Formula	Symmetry	Case	Method	CBM depth below vacuum [eV]
Cd3Hg2S2Te3	Cm, No. 8	(010) facet, 8.8 Å film	r2SCAN	4.1
SrCaMgP2	Cmc21	(110) surface, 8.2 Å film	HSE06	1.9
K4BeP2	R-3m, No. 166	(11-20) facet, 11.0 Å film	r²SCAN+D3(BJ)-ATM	1.7
RbBS2	-	(11-20) film, about 8 Å thick, with Cs for the outermost Rb	r2SCAN	1.0